DFT results

- CsAg₂Sb (cesium silver antimonide) [No. 141]: r²SCAN E_f -0.19 eV per atom
- Eu₂FeP₂ (europium iron phosphide) [No. 164]: r²SCAN+rVV10 E_f -1.02 eV per atom
- Ag₅PTe₄ [No. 36]: r²SCAN+rVV10 E_f 0.01 eV per atom
- ScVN₂Cl₂ [No. 11]: GGA-PBE E_f -1.36 eV per atom